DFT results

Compound  Case  Theory  Remark  Result
bare monoclinic HfO2(-111)  C atom (in C2H3O2; bonded to 3 H and C) of reacted acetic acid (split into C2H3O2 (on Hf) and H (on O)), coverage 0.76 per nm²  HSE06 ΔSCF on r²SCAN+rVV10 geometries  not checked against measurements; other products may be lower  C 1s binding energy minus that of C bonded to 3 H and C in gaseous AcOH -1.05 eV
clean (110) surface of molybdenum  C atom (in C10H14CuO4; bonded to O and 2 C, and to 2 Mo of the surface) of the adsorbed product of the step Cu(acac)2 → Cu(acac)* + acac*, coverage 0.89 per nm²  PBEsol ΔSCF on r²SCAN+rVV10 geometries  not checked against measurements; the product may have lower forms  ΔBE(C 1s) vs. C bonded to 4 H in gas-phase CH4, after adding the work function Φ of the adsorbate-free surface -0.39 eV
am-SiO2 with a surface OH concentration of 4.1 per nm²  C atom (in a molecule with no bond to the surface; bonded to H, N and 2 C; one of 2 alike) of intact adsorbed SiH3(NiPr2), coverage 0.69 per nm²  HSE06 ΔSCF on r²SCAN+rVV10 geometries  not checked against measurements; one small patch, and a learned potential made the glass; the surface is metastable, as it has a lower form; at best metastable, as a reacted form is lower  core-level C 1s binding-energy shift (relative to C bonded to H, N and 2 C in gaseous SiH3(NiPr2)) 0.18 eV
hydroxylated monoclinic ZrO2 (-111) facet with 4.5 μ-OH groups per nm²  C atom (in C5H7O2; bonded to 3 H and C; one of 2 alike) of reacted acetylacetone (enol) (split into C5H7O2 (on Zr) and H (on O)), coverage 0.75 per nm²  PBEsol ΔSCF on r²SCAN+rVV10 geometries  not checked against measurements; other products may be lower  C 1s chemical shift ΔEb against C with 3 H and one C as neighbours (the heavy one at 1.49 Å) in acetylacetone vapour -1.41 eV
pristine NiAl (110) facet  C atom (in C2H5; bonded to 2 H and C, and to Al and 2 Ni of the surface) of reacted GaEt3 (split into C4H10Ga (on Al and Ni) and C2H5 (on Al and Ni)), coverage 1.08 per nm²  RPBE ΔSCF on r²SCAN+rVV10 geometries  not checked against measurements; other products may be lower  core-level C 1s binding-energy shift (relative to C bonded to 2 H, C and Ga in gaseous GaEt3, after adding the adsorbate-free surface's work function) -0.87 eV
bare CoSi2(111) slab whose topmost trilayer is Si–Co–Si  C atom (bonded to 3 H and O) of intact adsorbed SiMe3(OMe), coverage 0.91 per nm²  RPBE ΔSCF on r²SCAN+rVV10 geometries  not checked against measurements  core-level C 1s binding-energy shift (relative to C bonded to 3 H and O in gaseous SiMe3(OMe), after adding the adsorbate-free surface's work function) -0.65 eV
dimerized Si(100) (2×1) fully covered by NH2/H pairs, one per dimer, with the NH2 groups in line along one side of the row  C atom (in C5H8O2; bonded to H and 2 C) of reacted acetylacetone (enol) (inserted into a surface Si-Si bond), coverage 0.85 per nm²  PBEsol ΔSCF on r²SCAN+rVV10 geometries  not checked against measurements; other products may be lower  chemical shift ΔEb of the C 1s photoelectron line, taking C attached to H and 2 other C in gaseous acetylacetone as zero -1.96 eV
(0001) face of ruthenium with 25% of its hcp hollows filled by oxygen in a 2×2 superstructure  C atom (bonded to 3 H and N; C-N 1.41 Å; one of 2 alike) of intact adsorbed SiMe2(NMe2)2, coverage 0.99 per nm²  r²SCAN ΔSCF on r²SCAN+rVV10 geometries  not checked against measurements  C 1s core-level shift relative to C bonded to 3 H and N in gas-phase SiMe2(NMe2)2 after adding the work function of the adsorbate-free surface -0.67 eV; initial-state part of the C 1s shift (relative to C bonded to 3 H and N in gaseous SiMe2(NMe2)2, after adding the adsorbate-free surface's work function) 1.97 eV; final-state (screening) part of the C 1s shift (relative to C bonded to 3 H and N in gaseous SiMe2(NMe2)2, after adding the adsorbate-free surface's work function) -2.64 eV
clean (111) surface of iridium  C atom (bonded to H, O and 2 C) of intact adsorbed AlMe2(OiPr), coverage 0.98 per nm²  RPBE ΔSCF on r²SCAN+rVV10 geometries  not checked against measurements; partly dissociated, with a bond stretched by over 18%  core-level C 1s binding-energy shift (relative to C bonded to H, O and 2 C in gaseous AlMe2(OiPr), after adding the adsorbate-free surface's work function) -0.81 eV
(100)-oriented Si0.5Ge0.5 in the 2×1 dimer reconstruction with one chemisorbed H at every dimer atom  C atom (in C2H5O; bonded to 3 H and C) of reacted MeCHO (turned into C2H5O (with H from the slab, on Si)), coverage 0.82 per nm²  r²SCAN ΔSCF on r²SCAN+rVV10 geometries  not checked against measurements; one random arrangement of the alloy; other products may be lower  core-level C 1s binding-energy shift (relative to C bonded to 3 H and C in gaseous MeCHO) -1.83 eV; initial-state part of the C 1s shift (relative to C bonded to 3 H and C in gaseous MeCHO) -0.39 eV; final-state (screening) part of the C 1s shift (relative to C bonded to 3 H and C in gaseous MeCHO) -1.44 eV
clean (0001) surface of cobalt  C atom (in C8H10O2Ru; bonded to O and Ru, and to 3 Co of the surface; one of 2 alike) of the adsorbed product of the step Ru(dmbd)(CO)3 → Ru(dmbd)(CO)2* + CO* (dmbd = 2,3-dimethylbutadiene), coverage 1.19 per nm²  r²SCAN ΔSCF on r²SCAN+rVV10 geometries  not checked against measurements; the product may have lower forms  C 1s core-level shift (CLS), vacuum-referenced by adding the adsorbate-free surface's work function, from the C with bonded neighbors O and Ru in gaseous Ru(dmbd)(CO)3 -2.69 eV; initial-state part of the C 1s shift (relative to C bonded to O and Ru in gaseous Ru(dmbd)(CO)3, after adding the adsorbate-free surface's work function) 0.46 eV; final-state (screening) part of the C 1s shift (relative to C bonded to O and Ru in gaseous Ru(dmbd)(CO)3, after adding the adsorbate-free surface's work function) -3.15 eV
am-InGaZnO4 with a surface OH concentration of 6.9 per nm²  C atom (bonded to 3 H and C; one of 3 alike) of intact adsorbed GaEt3, coverage 0.86 per nm²  PBEsol ΔSCF on r²SCAN+rVV10 geometries  not checked against measurements; one small patch, and a learned potential made the glass; the surface is metastable, as it has a lower form  C 1s XPS chemical shift vs. C bonded to 3 H and one C in gaseous TEGa -1.19 eV
hydroxylated α-Al2O3(0001) surface with 15.3 bridging OH groups per nm²  C atom (bonded to 3 H and C; one of 3 alike) of intact adsorbed GaEt3, coverage 0.73 per nm²  r²SCAN ΔSCF on r²SCAN+rVV10 geometries  not checked against measurements  C 1s XPS chemical shift vs. C bonded to 3 H and one C in gaseous TEGa -1.47 eV; initial-state part of the C 1s shift (relative to C bonded to 3 H and C in gaseous GaEt3) -0.58 eV; final-state (screening) part of the C 1s shift (relative to C bonded to 3 H and C in gaseous GaEt3) -0.89 eV
clean (111) surface of rhodium  C atom (bonded to 3 H and C) of intact adsorbed EtCOOH, coverage 1.01 per nm²  r²SCAN ΔSCF on r²SCAN+rVV10 geometries  not checked against measurements; the hole is probably overscreened in this small cell; a charge-transfer final state, so the main line may lie higher  C 1s binding energy shift relative to C bonded to 3 H and C in gas-phase propionic acid, after adding the work function of the adsorbate-free surface -0.22 eV; final-state (screening) part of the C 1s shift (relative to C bonded to 3 H and C in gaseous EtCOOH, after adding the adsorbate-free surface's work function) -1.21 eV
4H-carborundum  As-on-Si substitution paired with interstitial C, 4H polytype, charge -1, on the Si site with 4 C at 1.89 to 1.90 Å, atom: C with 1 C at 1.46 Å, 1 As at 1.74 Å and 2 Si at 1.94 to 1.96 Å, part of the defect  PBEsol ΔSCF on r²SCAN geometries  such values missed their lab check  ΔEB(C 1s) relative to the perfect-crystal C site average -1.22 eV
nitrided SiO2 film on the polar 4H-SiC surfaces  C atom (bonded to 1 H at 1.09 Å and 3 Si at 2.00 to 2.02 Å; 3.0 Å from the defect's centre; 0.5 Å into the amorphous SiO2 from the interface at the Si face (0001) of 4H-SiC) at an O vacancy (charge 0; 2.0 Å into the amorphous SiO2 from the interface at the Si face (0001) of 4H-SiC) in a stack  r²SCAN ΔSCF on HSE06 geometries  atoms' shifts narrowly missed their lab check; one small model of the interface  C 1s core-level shift relative to the same atom in the defect-free structure 0.13 eV